Computed values

When N on As's site next to a vacancy of Ga in zinc-blende GaAs in F-43m (charge -1, spin 1, about Cs symmetry, nucleus: As with 4 Ga at 2.45 to 2.48 Å, 4.08 Å from the atom with the most spin, mean of 2 alike) is calculated with PBEsol on HSE06 geometries (remark: the isotropic part lacks core polarization; in a test radical the isotropic part was over 25% off the all-electron value), the isotropic ⁷⁵As hyperfine coupling a is 8.96 MHz and the axial ⁷⁵As hyperfine coupling b (A∥ = a + 2b) is 8.16 MHz.

When an As_{Si}-N_{O} pair in quartz (silicon dioxide) in P3221, no. 154 (charge -1, spin 1/2, about C1 symmetry, nucleus: As with 1 N at 1.70 Å and 3 O at 1.80 to 1.95 Å, part of the defect and with the most spin) is calculated with r2SCAN on HSE06 geometries (remark: this charge is never the stable one; the isotropic part lacks core polarization; in a test radical the isotropic part was over 25% off the all-electron value), the isotropic ⁷⁵As hyperfine coupling a is 3560 MHz and the axial ⁷⁵As hyperfine coupling b (A∥ = a + 2b) is 97.6 MHz.